First-principles data

Within r2SCAN+rVV10, the reaction O-H* + SiH(NMe2)3 → O-SiH(NMe2)2* + HNMe2 (first ligand exchange) on hydroxylated monoclinic HfO₂(1̄11), with 2.3 terminal OH and 2.3 bridging OH per nm² (lateral cell size 1.31 nm²) (remark: this method missed its lab check on barriers; a higher saddle may lie on the way; other bonds change too; the by-product is still bonded) is found to have a reverse barrier (from the adsorbed products) of 0.20 eV.
Within rev-vdW-DF2, the reaction CH2C(O)CC(CH)O* → CH2C(O)CCO* + CH* on Ir(211) precovered with 3.7 O per nm² (1.09 nm² cell) is found to have a C-C distance in the transition state (breaking bond) of 2.31 Å, a magnitude of the transition state's imaginary frequency (rigid slab) of 351 cm-1, a net Bader charge on the adsorbate in the transition state of -0.66 e and a zero-point correction to the forward barrier of -0.09 eV.